Computed values

Calculations on NbMoN [P4/nmm, no. 129] with r2SCAN meta-GGA yield a calculated density of 9.05 g cm⁻³, an E_hull (compound itself excluded from the hull) of -6 meV atom⁻¹, an atomisation energy per atom of 6.51 eV atom⁻¹ and a density of states at the Fermi level of 0.27 per eV per atom.

Calculations on Hg2PoS [I-42d] with r2SCAN+rVV10 yield a calculated density of 8.54 g cm⁻³, an E_hull (compound itself excluded from the hull) of 55 meV atom⁻¹, an atomisation energy per atom of 1.84 eV atom⁻¹ and a density of states at the Fermi level of 0.01 per eV per atom.

Calculations on Ca2PtInGaAs3 [P3m1, no. 156] with r2SCAN+rVV10 yield a calculated density of 6.01 g cm⁻³, an atomisation energy per atom of 4.04 eV atom⁻¹ and a density of states at the Fermi level of 0.306 per eV per atom.

Calculations on BiScGeTe4 [Pnma] with r2SCAN meta-GGA yield a calculated density of 5.89 g cm⁻³, an E_hull (compound itself excluded from the hull) of 66 meV atom⁻¹ and an atomisation energy per atom of 3.32 eV atom⁻¹.

Calculations on Ti3VAl2N2 [P3m1] with GGA-PBEsol yield a calculated density of 4.60 g cm⁻³, an E_hull (compound itself excluded from the hull) of 11 meV atom⁻¹ and a density of states at the Fermi level of 0.56 per eV per atom.

Calculations on Ta2SiO6 [P42/mnm, no. 136] with r2SCAN meta-GGA yield a calculated density of 8.72 g cm⁻³, an E_hull (compound itself excluded from the hull) of 93 meV atom⁻¹ and an atomisation energy per atom of 7.04 eV atom⁻¹.

With r2SCAN meta-GGA, we obtain for La3SbO3 [C2/c, no. 15] a calculated density of 5.70 g cm⁻³, an E_hull (compound itself excluded from the hull) of -27 meV atom⁻¹ and an atomisation energy per atom of 6.37 eV atom⁻¹.

Calculations on L12 Fe3Pt [Pm-3m] with r2SCAN meta-GGA yield a calculated density of 11.47 g cm⁻³, an E_hull (compound itself excluded from the hull) of 54 meV atom⁻¹, an atomisation energy per atom of 5.07 eV atom⁻¹ and a density of states at the Fermi level of 0.93 per eV per atom.

With GGA-PBEsol, we obtain for Ti2Nb6B [Cmcm, no. 63] a calculated density of 7.77 g cm⁻³, an E_hull (compound itself excluded from the hull) of 49 meV atom⁻¹ and a density of states at the Fermi level of 1.43 per eV per atom.

With r2SCAN+rVV10, we obtain for Cs2NiSe16 [P-4b2] a calculated density of 4.77 g cm⁻³, an E_hull (compound itself excluded from the hull) of -1 meV atom⁻¹ and an atomisation energy per atom of 2.95 eV atom⁻¹.

Calculations on MgCdI4 [I-4] with r2SCAN+rVV10 yield a calculated density of 4.42 g cm⁻³, an E_hull (compound itself excluded from the hull) of 53 meV atom⁻¹ and an atomisation energy per atom of 2.41 eV atom⁻¹.

With rev-vdW-DF2, we obtain for Rb2LiSbF6 [Fm-3m, no. 225] a calculated density of 4.28 g cm⁻³ and an E_hull (compound itself excluded from the hull) of 56 meV atom⁻¹.